Calculated properties

[rev-vdW-DF2//r2SCAN+rVV10] S-adsorbed Rh(111) (θ = 16.1 S/nm², initially adsorbate-free surface), reaction 1/2 S2(g) → S(surface), periodic surface cell, 0.75 nm² in area (remark: r2SCAN+rVV10 missed its lab check; a rebuilt layer, which a real surface needn't reach; r2SCAN+rVV10's magnetism here may be an artefact): mean differential reaction energy over the range from zero to this coverage = -1.97 eV, avg. reaction energy, initial coverage 12.1 nm⁻², final coverage as stated = -1.58 eV
[vdW-DF2] Ta(NMe2)5 adsorbed on bare TiN(111), ending in Ti, coverage 0.68 per nm², reacted: split into TaC8H22N4 (on Ti), 2 × H (on Ti) and C2H6N (on Ti), 1 Ta-N and 2 C-H bonds opened and 1 Ta-H bond formed (remark: the same calculation in r2SCAN+rVV10 missed its lab check; other products may be lower): reactive adsorption energy from the gas (negative if exothermic) = -5.16 eV
[r2SCAN on HSE06 geometries] anatase TiO₂, Al dopant on a Ti site adjacent to a F dopant on an O site, charge +1, spin 1/2, about C1 symmetry, nucleus: Al with 5 O at 1.84 to 1.94 Å and 1 F at 1.90 Å, part of the defect, 1.94 Å from the atom with the most spin (remark: a lower, rearranged state exists): Voronoi spin population of the atom = -0.006 electrons
[HSE06] As-terminated In₀.₅Ga₀.₅As(001)/Al₂O₃ heterostructure, Al atom (bonded to 5 O at 1.84 to 2.12 Å and 1 As at 2.73 Å; bonded to the added O; 1.4 Å into the amorphous Al2O3 from the interface) at an As dangling bond (backed by one Al, one Ga and one In) with added OH (charge -1; spin moment 1 μB; 0.1 Å into the In0.5Ga0.5As from the interface) in a stack (remark: one small model of the interface; the alloy is an ordered stand-in; the passivant doesn't stay bonded at the defect; the defect has rebonded away from its first site): q_IAO(Al) in the ground state = 1.13 e
[rev-vdW-DF2] free-standing 2H-MoS₂ monolayer with an adsorbed Nb atom (remark: the same atoms are lower as another defect; not checked against measurements): formation enthalpy of the neutral defect with respect to bcc Nb = 4.36 eV
[RPBE on rescaled rev-vdW-DF2 geometries] Al-terminated γ-TiAl(110) with one Al atom replaced by Sc at a depth of 5.5 Å, planes indexed using the cell with four atoms (remark: the same calculation in rev-vdW-DF2 missed its lab check on pure metals): Sc-for-Al substitution energy vs. solid scandium and aluminum = 1.57 eV
[r2SCAN+rVV10] Hf₀.₂₅Zr₀.₇₅O₂ with the monoclinic P21/c structure, La acceptors on 6.25% of the cation sublattice, O-site vacancies (1.56%) providing charge compensation, no applied stress, one SQS realization with cell contents Zr₂₃Hf₇La₂O₆₃ (remark: not checked against measurements): ΔE relative to the polar Pca2_1 phase = -12.3 meV per formula unit
[r2SCAN ΔSCF on HSE06 geometries] pseudomorphic Si0.5Ge0.5 on Si(001), Si atom (bonded to 1 Si at 2.36 Å and 2 Ge at 2.39 to 2.56 Å; 2.0 Å from the defect's centre; 3.5 Å into the Si0.5Ge0.5 from the interface) at a Ge vacancy (charge 0; 2.1 Å into the Si0.5Ge0.5 from the interface) in a stack (remark: atoms' shifts narrowly missed their lab check; one small model of the interface; the frozen core made Si's shifts 12% too large in test molecules): change in the same atom's Si 2p binding energy on introducing the defect = -0.02 eV